Simulation summary

crystal	case	functional	remark	result
bare Cu(111) slab	reaction [C6H6N]* + Si2Cl6 → Cl* + [C6H6N]Si(SiCl3)Cl2 at a full inhibitor layer of aniline (bound by aniline → C6H6N* + ½ H2; 5.4 per nm²), less one molecule per cell,, supercell area of 1.48 nm²	r2SCAN+rVV10	not checked against measurements	final-state energy with products adsorbed, relative to reactants at infinite separation -1.43 eV
bare Ru(0001) slab	H2O adsorbed on a full inhibitor layer of methanesulfonic acid (bound by MeSO3H → CH3SO3* + ½ H2; 5.7 per nm²), supercell area of 1.57 nm²	transition-state theory on optB88-vdW//r2SCAN+rVV10	r2SCAN+rVV10 missed its lab check on layers' densities and losses; the reference surface relaxed to a lower form	Arrhenius activation energy for molecular desorption (250 °C) 0.40 eV; base-10 logarithm of the rate constant for desorption of the intact molecule in s⁻¹ at 150 °C 9.9; base-10 logarithm of the rate constant for desorption of the intact molecule in s⁻¹ at 250 °C 10.9; base-10 logarithm of the rate constant for desorption of the intact molecule in s⁻¹ at 350 °C 11.5; base-10 logarithm of the rate constant for desorption of the intact molecule in s⁻¹ at 450 °C 11.9
amorphous Si3N4 with 4.3 NH2 and 4.3 NH per nm²	reaction N-H* + Ru(EtCp)2 → N-Ru(EtCp)* + EtCpH (Ru(EtCp)2 = bis(ethylcyclopentadienyl)ruthenium) at a full inhibitor layer of octylphosphonic acid (bound by OctPO3H2 + NH2* → PC8H18O3* + NH3; 4.3 per nm²), less one molecule per cell,, 1.16 nm² cell, gas at 10 Pa	transition-state theory on optB88-vdW//r2SCAN+rVV10	not checked against measurements; from a constrained structure, not a true saddle; its edge-sharing tetrahedra may be unusually reactive; one patch of a glass that a learned potential made; the final products' energy is unknown; the reference layer relaxed to a lower form; the slab has a lower form; with estimated vibrations	log10 of the net turnover frequency in s⁻¹ at 150 °C, neglecting competing reactions -72.7; log10 of the net turnover frequency in s⁻¹ at 250 °C, neglecting competing reactions -59.1; log10 of the net turnover frequency in s⁻¹ at 350 °C, neglecting competing reactions -49.8
pristine (100) surface of TiN	MoCl5 adsorbed on a full inhibitor layer of diethyl disulfide (bound by Et2S2 → 2 C2H5S*; 2.8 per nm²), supercell area of 1.78 nm²	transition-state theory on r2SCAN+rVV10	not checked against measurements; its electronic state is in doubt; the adsorbed precursor is ionized, so this holds only at about one per cell; with estimated vibrations	Arrhenius activation energy for molecular desorption (400 °C) 1.43 eV; log10(ν$_{des}$ / s⁻¹) for desorption of the intact molecule at 400 °C 16.8; base-10 logarithm of the rate constant for desorption of the intact molecule in s⁻¹ at 250 °C 3.0; base-10 logarithm of the rate constant for desorption of the intact molecule in s⁻¹ at 400 °C 6.1; base-10 logarithm of the rate constant for desorption of the intact molecule in s⁻¹ at 550 °C 8.1